DFT results

When a pair made of a Si atom occupying a Ga lattice site and a C atom occupying an O lattice site (Si_Ga–C_O) in beta-gallium sesquioxide (No. 12) (charge 0, spin 1/2, on the Ga site with 4 O at a mean 1.84 Å and the O site with 3 Ga at a mean 1.87 Å, about C1 symmetry, nucleus: O with 3 Ga at 1.85 to 1.93 Å, 2.76 Å from the atom with the most spin) is calculated with PBEsol on HSE06 geometries, the isotropic hyperfine parameter a for ¹⁷O is -26.4 MHz, the ¹⁷O anisotropic HFCC A_aniso (A∥ = A_iso + 2A_aniso) is -8.42 MHz, the oxygen-17 quadrupole coupling constant (QCC) is 6.24 MHz and the atomic spin population (Voronoi partitioning) is 0.058 electrons. When Lu on Hf's site next to Ti on Hf's site in monoclinic HfO2 (P21/c) (charge 0, spin 1/2, about C1 symmetry, nucleus: O with 1 Ti at 1.82 Å, 1 Hf at 2.19 Å and 1 Lu at 2.24 Å, 2.58 Å from the atom with the most spin) is calculated with PBEsol on HSE06 geometries, the isotropic hyperfine parameter a for ¹⁷O is -8.28 MHz, the ¹⁷O anisotropic HFCC A_aniso (A∥ = A_iso + 2A_aniso) is -17.0 MHz and the atomic spin population (Voronoi partitioning) is 0.111 electrons. We ran HSE06 on a pair made of an Y atom occupying a Ti lattice site and a N atom occupying an O lattice site (Y_Ti–N_O) in anatase titanium(IV) oxide (charge -1, spin 1/2, about C2v symmetry, nucleus: O with 3 Ti at 1.92 to 1.98 Å, 2.93 Å from the atom with the most spin, mean of 2 alike) (remark: this charge is never the stable one) and found that its isotropic hyperfine parameter a for ¹⁷O is 0.30 MHz, its ¹⁷O anisotropic HFCC A_aniso (A∥ = A_iso + 2A_aniso) is -0.37 MHz, its oxygen-17 quadrupole coupling constant (QCC) is -1.76 MHz, its asymmetry parameter η is 0.76, its atomic spin population (Voronoi partitioning) is -0.002 electrons and its spin-up minus spin-down p occupation in the atom's PAW sphere is -0.001 electrons. When a pair made of a Hf atom occupying a Zr lattice site and a C atom occupying an O lattice site (Hf_Zr–C_O) in monoclinic zirconium(IV) oxide (charge -1, spin 1/2, on the O site with 4 Zr at a mean 2.21 Å, about C1 symmetry, nucleus: O with 4 Zr at 2.13 to 2.32 Å, 2.7 Å from the atom with the most spin) is calculated with DD-PBE0 on HSE06 geometries (remark: this charge is never the stable one), the isotropic hyperfine parameter a for ¹⁷O is -16.6 MHz, the ¹⁷O anisotropic HFCC A_aniso (A∥ = A_iso + 2A_aniso) is -5.34 MHz, the oxygen-17 quadrupole coupling constant (QCC) is -0.81 MHz and the atomic spin population (Voronoi partitioning) is 0.036 electrons. When Mo on In's site next to interstitial F in bixbyite In2O3 (Ia-3) (charge 0, spin 1, on the In site with 6 O at a mean 2.19 Å, about C1 symmetry, nucleus: O with 1 Mo at 1.96 Å and 2 In at 2.10 to 2.17 Å, 1.96 Å from the atom with the most spin) is calculated with PBEsol on HSE06 geometries, the isotropic hyperfine parameter a for ¹⁷O is -1.85 MHz, the ¹⁷O anisotropic HFCC A_aniso (A∥ = A_iso + 2A_aniso) is -2.56 MHz, the oxygen-17 quadrupole coupling constant (QCC) is 3.59 MHz and the atomic spin population (Voronoi partitioning) is 0.039 electrons. We ran DD-PBE0 on HSE06 geometries on N on O's site next to interstitial H in MgO (Fm-3m) (charge -1, spin 1/2, about Cs symmetry, nucleus: O with 1 H at 1.98 Å and 6 Mg at 2.05 to 2.19 Å, 1.98 Å from the atom with the most spin) (remark: this charge is never the stable one) and found that its isotropic hyperfine parameter a for ¹⁷O is -71.8 MHz, its ¹⁷O anisotropic HFCC A_aniso (A∥ = A_iso + 2A_aniso) is -15.3 MHz, its oxygen-17 quadrupole coupling constant (QCC) is -0.09 MHz and its atomic spin population (Voronoi partitioning) is 0.088 electrons. We ran HSE06 on a pair made of H at an interstitial site and a Sc atom occupying a Hf lattice site (H_i–Sc_Hf) in hafnium zirconate (No. 7) (polar orthorhombic phase, Hf and Zr in alternate (001) planes, charge -1, spin 1/2, about C1 symmetry, nucleus: O with 1 H at 1.00 Å, 1 Sc at 2.16 Å, 1 Zr at 2.24 Å and 1 Hf at 2.28 Å, 3.42 Å from the atom with the most spin) (remark: this charge is never the stable one) and found that its isotropic hyperfine parameter a for ¹⁷O is -75.5 MHz, its ¹⁷O anisotropic HFCC A_aniso (A∥ = A_iso + 2A_aniso) is -9.93 MHz, its oxygen-17 quadrupole coupling constant (QCC) is -6.19 MHz, its asymmetry parameter η is 0.02, its atomic spin population (Voronoi partitioning) is 0.061 electrons and its Ns↑ − Ns↓ in the atom's PAW sphere is 0.008 electrons. We ran DD-PBE0 on HSE06 geometries on a pair made of a C atom occupying an O lattice site and a C atom occupying an Al lattice site (C_O–C_Al) in α-aluminum(III) oxide (charge 0, spin 1/2, about C1 symmetry, nucleus: O with 4 Al at 1.86 to 1.98 Å, 2.78 Å from the atom with the most spin) and found that its isotropic hyperfine parameter a for ¹⁷O is -16.9 MHz, its ¹⁷O anisotropic HFCC A_aniso (A∥ = A_iso + 2A_aniso) is -5.94 MHz, its oxygen-17 quadrupole coupling constant (QCC) is 2.31 MHz and its atomic spin population (Voronoi partitioning) is 0.035 electrons. When a Rh atom occupying a Sn lattice site (Rh_Sn) in rutile tin(IV) oxide (No. 136) (charge +1, spin 1, about D2h symmetry, nucleus: O with 1 Rh at 1.95 Å and 2 Sn at 2.14 Å, 1.95 Å from the atom with the most spin, mean of 2 alike) is calculated with HSE06, the isotropic hyperfine parameter a for ¹⁷O is -5.09 MHz, the ¹⁷O anisotropic HFCC A_aniso (A∥ = A_iso + 2A_aniso) is -9.06 MHz, the atomic spin population (Voronoi partitioning) is 0.142 electrons, the Ns↑ − Ns↓ in the atom's PAW sphere is 0.002 electrons and the spin-up minus spin-down p occupation in the atom's PAW sphere is 0.113 electrons. We ran PBEsol on HSE06 geometries on a vanadium atom occupying a Hf lattice site in hafnium(IV) silicate (No. 141) (charge -2, spin 3/2, about C2v symmetry, nucleus: O with 1 Si at 1.59 Å and 1 Hf at 2.00 Å, 2.74 Å from the atom with the most spin, mean of 2 alike) and found that its isotropic hyperfine parameter a for ¹⁷O is -7.14 MHz, its ¹⁷O anisotropic HFCC A_aniso (A∥ = A_iso + 2A_aniso) is -0.91 MHz, its oxygen-17 quadrupole coupling constant (QCC) is -3.31 MHz and its atomic spin population (Voronoi partitioning) is 0.025 electrons. We ran DD-PBE0 on HSE06 geometries on a pair made of a La atom occupying a Zr lattice site and a F atom occupying an O lattice site (La_Zr–F_O) in zircon (ZrSiO4) (charge -1, spin 1/2, about Cs symmetry, nucleus: O with 1 Si at 1.61 Å and 2 Zr at 2.18 to 2.21 Å, 2.21 Å from the atom with the most spin, mean of 2 alike) (remark: this charge is never the stable one) and found that its isotropic hyperfine parameter a for ¹⁷O is 5.76 MHz, its ¹⁷O anisotropic HFCC A_aniso (A∥ = A_iso + 2A_aniso) is -2.07 MHz, its oxygen-17 quadrupole coupling constant (QCC) is -2.74 MHz and its atomic spin population (Voronoi partitioning) is 0.043 electrons. We ran DD-PBE0 on HSE06 geometries on a pair made of a Ca atom occupying an Y lattice site and a Ca atom occupying an Y lattice site (Ca_Y–Ca_Y) in bixbyite yttrium sesquioxide (charge -1, spin 1/2, on the Y site with 6 O at a mean 2.28 Å and the Y site with 6 O at a mean 2.28 Å, about C1 symmetry, nucleus: O with 3 Y at 2.25 to 2.28 Å and 1 Ca at 2.31 Å, 2.93 Å from the atom with the most spin) (remark: this charge is never the stable one) and found that its isotropic hyperfine parameter a for ¹⁷O is -7.18 MHz, its ¹⁷O anisotropic HFCC A_aniso (A∥ = A_iso + 2A_aniso) is -7.92 MHz, its oxygen-17 quadrupole coupling constant (QCC) is -0.67 MHz and its atomic spin population (Voronoi partitioning) is 0.044 electrons. When Co on Si's site in Si2N2O (Cmc21) (charge +1, spin 3, about C1 symmetry, nucleus: O with 1 Si at 1.63 Å and 1 Co at 1.74 Å, 1.74 Å from the atom with the most spin) is calculated with DD-PBE0 on HSE06 geometries, the isotropic hyperfine parameter a for ¹⁷O is -16.1 MHz, the ¹⁷O anisotropic HFCC A_aniso (A∥ = A_iso + 2A_aniso) is -3.38 MHz, the oxygen-17 quadrupole coupling constant (QCC) is 2.49 MHz and the atomic spin population (Voronoi partitioning) is 0.343 electrons. We ran r2SCAN on HSE06 geometries on a pair made of Na at an interstitial site and a Hf atom occupying a Si lattice site (Na_i–Hf_Si) in low quartz (silicon(IV) oxide) (charge 0, spin 1/2, about C1 symmetry, nucleus: O with 1 Si at 1.60 Å and 1 Hf at 1.95 Å, 1.95 Å from the atom with the most spin) (remark: this charge is never the stable one; in a test radical the isotropic part was over 25% off the all-electron value) and found that its isotropic hyperfine parameter a for ¹⁷O is -11.7 MHz and its ¹⁷O anisotropic HFCC A_aniso (A∥ = A_iso + 2A_aniso) is -2.46 MHz. We ran PBEsol on HSE06 geometries on a pair made of a Sr atom occupying a La lattice site and an Al atom occupying a La lattice site (Sr_La–Al_La) in A-lanthanum sesquioxide (charge 0, spin 1/2, about C1 symmetry, nucleus: O with 5 La at 2.63 to 2.79 Å and 3 O at 2.74 to 2.98 Å, with the most spin) (remark: a lower, rearranged state exists) and found that its isotropic hyperfine parameter a for ¹⁷O is -25.5 MHz, its ¹⁷O anisotropic HFCC A_aniso (A∥ = A_iso + 2A_aniso) is -83.5 MHz, its oxygen-17 quadrupole coupling constant (QCC) is -9.53 MHz and its atomic spin population (Voronoi partitioning) is 0.584 electrons. When Hf on Ge's site next to a vacancy of Ge in alpha-quartz GeO2 (P3121) (charge -1, spin 1/2, about C1 symmetry, nucleus: O with 1 O at 1.31 Å and 1 Ge at 1.85 Å, 1.31 Å from the atom with the most spin) is calculated with DD-PBE0 on HSE06 geometries, the isotropic hyperfine parameter a for ¹⁷O is -36.2 MHz, the ¹⁷O anisotropic HFCC A_aniso (A∥ = A_iso + 2A_aniso) is -55.6 MHz, the oxygen-17 quadrupole coupling constant (QCC) is -13.3 MHz and the atomic spin population (Voronoi partitioning) is 0.296 electrons.